First-principles data

[DFT-PBEsol] La2CuSi2 (space group C2/m), substitutional Sb on the Si site (Sb_{Si}) (3-fold site), 1 in 12: ΔE_sub = -0.1 eV
[MACE-MPA-0 (machine-learned potential)] CrPd5Te (space group P4/mmm), I substituting for Te, 1 in 4 (remark: not the ground state): ΔE_sub = 1.0 eV
[DFT-HSE06] Ti2PdNiSi4 (space group Pm), substitutional Zr on the Ti site (Zr_{Ti}) (7-fold site), 1 in 8 (remark: doubtful: it includes the strain energy of another functional's geometry): ΔE_sub = -0.4 eV
[AM05] Mg3Cd2Zn3Se8 (space group Pm), substitutional Hg on the Zn site (Hg_{Zn}) (site 2 of 3), 1 in 6 (remark: doubtful: it includes the strain energy of another functional's geometry): ΔE_sub = 0.5 eV
[r2SCAN+rVV10] Nb3Ni (space group Pm-3n), substitutional Pt on the Ni site (Pt_{Ni}), 1 in 8: ΔE_sub = -1.6 eV
[DFT-r2SCAN] MgCd2Zn3S6 (space group P3m1), substitutional Se on the S site (Se_{S}) (site 3 of 6), 1 in 24: ΔE_sub = 0.4 eV
[DFT-HSE06] MgCd2SeTe2 (space group P1), Sb substituting for Se (next to 2 Cd and 2 Mg), 1 in 6 (remark: doubtful: it includes the strain energy of another functional's geometry): ΔE_sub = 2.6 eV
[PET-OMat-S (machine-learned potential)] Ba2CuO3 (space group Immm), Ti substituting for Ba, 1 in 10: ΔE_sub = -0.9 eV
[DFT (LDA)] Ti3MoGa2 (space group P4/mmm), substitutional Al on the Ga site (Al_{Ga}), 1 in 8 (remark: doubtful: it includes the strain energy of another functional's geometry): ΔE_sub = 0.3 eV
[DFT-r2SCAN] Ba3SrNb2O9 (space group P-3m1), substitutional Rb on the Ba site (Rb_{Ba}) (12-fold site), 1 in 9: ΔE_sub = 4.8 eV
[DFT-r2SCAN] Hf6PtSe2 (space group P31m), substitutional P on the Se site (P_{Se}), 1 in 12: ΔE_sub = -1.0 eV
[r2SCAN+rVV10] AgAlO2 (space group P63/mmc), Tl substituting for Al, 1 in 8: ΔE_sub = 8.5 eV
[DFT (LDA)] Cu2CdGeSSe3 (space group P1), substitutional Na on the Cd site (Na_{Cd}), 1 in 5 (remark: doubtful: it includes the strain energy of another functional's geometry): ΔE_sub = -0.5 eV
[DFT-PBEsol] tetragonal spinel ZnV2O4, substitutional Mg on the vanadium site (Mg_{V}), 1 in 8: ΔE_sub = -1.3 eV
[DFT-r2SCAN] In2Al (space group C2/c), substitutional Cd on the Al site (Cd_{Al}), 1 in 8: ΔE_sub = -0.1 eV
[r2SCAN+D3(BJ)-ATM] Na2TiGeO5 (space group P4/nmm), Sb substituting for Ge, 1 in 4: ΔE_sub = 3.2 eV
[DFT-PBEsol] MnPd14Cu (space group P4/mmm), substitutional Pt on the Pd site (Pt_{Pd}) (site 4 of 5), 1 in 28: ΔE_sub = -0.2 eV
[r2SCAN+SOC] hexagonal molybdenum disilicide, substitutional Nb on the Si site (Nb_{Si}), 1 in 18 (remark: doubtful: it includes the strain energy of another functional's geometry): ΔE_sub = 2.2 eV
[DFT-r2SCAN] ordered Sn0.125Ge0.25Si0.625 (space group Pmm2), substitutional As on the Ge site (As_{Ge}) (site 2 of 2), 1 in 8 (remark: doubtful): ΔE_sub = 0.5 eV
[DFT-r2SCAN] Sr8AuP5 (space group I-4), substitutional Se on the P site (Se_{P}) (site 2 of 2), 1 in 10: ΔE_sub = -1.3 eV
[DFT (LDA)] LaFBrI (space group R3m), substitutional Te on the I site (Te_{I}), 1 in 7 (remark: doubtful: it includes the strain energy of another functional's geometry): ΔE_sub = 2.7 eV
[SCAN+rVV10] TiMo2S3Se3 (space group Cm), substitutional Bi on the S site (Bi_{S}) (next to 1 Mo and 2 Ti), 1 in 9 (remark: doubtful: it includes the strain energy of another functional's geometry): ΔE_sub = 2.5 eV
[DFT-HSE06] YZr11 (space group P6/mmm), Hf substituting for Y, 1 in 4: ΔE_sub = 0.1 eV
[N12] digallium pentatelluride (space group I4/m), substitutional Pt on the Ga site (Pt_{Ga}), 1 in 8 (remark: doubtful: it includes the strain energy of another functional's geometry): ΔE_sub = 1.6 eV
[DFT-HSE06] wurtzite boron nitride, substitutional Ga on the B site (Ga_{B}), 1 in 36: ΔE_sub = 4.8 eV
[DFT-HSE06] Ca4Pd2N (space group I4/mmm), substitutional F on the N site (F_{N}), 1 in 5: ΔE_sub = -4.4 eV
[DFT (LDA)] L12 Ni3Fe (space group Pm-3m), Ta substituting for Ni, 1 in 24 (remark: doubtful: it includes the strain energy of another functional's geometry): ΔE_sub = 0.0 eV
[DFT-PBEsol] AgAlTe2 (space group I-42d), Cr substituting for Ag, 1 in 8: ΔE_sub = 1.4 eV
[MS0] ScTiMn4 (space group F-43m), Hf substituting for Sc, 1 in 4 (remark: doubtful: it includes the strain energy of another functional's geometry): ΔE_sub = -0.6 eV
[DFT-HSE06] La2Cr2C3 (space group C2/m), Cu substituting for Cr, 1 in 8 (remark: doubtful: it includes the strain energy of another functional's geometry): ΔE_sub = 0.3 eV
[DFT (LDA)] Ti2Ir2Co2ZnIn (space group P-4m2), substitutional Sn on the In site (Sn_{In}), 1 in 4 (remark: doubtful: it includes the strain energy of another functional's geometry): ΔE_sub = -0.2 eV
[DFT-PBEsol] inverse perovskite Sr3SnO, substitutional F on the O site (F_{O}), 1 in 7: ΔE_sub = 0.6 eV